Calculated properties

At the r2SCAN+rVV10 level, the reaction O-H* + SnCl4 → O-SnCl3* + HCl on methylated a-SiO2 representing SiOCH, with surface densities of 2.8 nm⁻² for Si-CH3 and 1.4 nm⁻² for OH (1.45 nm² cell) (remark: one patch of a glass that a learned potential made; the slab may have a lower form) shows a dTS(H–Cl) of the bond formed in the reaction of 1.47 Å, a dTS(Sn–O) of the bond formed in the reaction of 2.02 Å, a dTS(O–H) of the bond cleaved in the reaction of 1.31 Å, a dTS(Sn–Cl) of the bond cleaved in the reaction of 2.83 Å, a lower bound for the imaginary normal-mode frequency of the first-order saddle point of 418 1/cm and a zero-point energy difference between the transition state and the separated reactants of -0.11 eV.

At the r2SCAN+rVV10 level, the reaction O-H* + O-ZrCl3* → (O)2ZrCl2* + HCl (later ligand exchange; following O-H* + ZrCl4 → O-ZrCl3* + HCl; the grafted Zr is bonded to one O and two OH of the surface) on hydroxylated α-Al2O3(0001), with 15.3 bridging OH per nm² (1.37 nm² cell) (remark: other bonds change too) shows a d(H–Cl) at the TS (bond formed) of 1.35 Å, a d(Zr–O) at the TS (bond formed) of 2.02 Å, a d(O–H) at the TS (bond cleaved) of 1.73 Å, a d(Zr–Cl) at the TS (bond cleaved) of 2.97 Å and a lower bound on the size of the imaginary frequency along the reaction coordinate at the TS of 416 1/cm.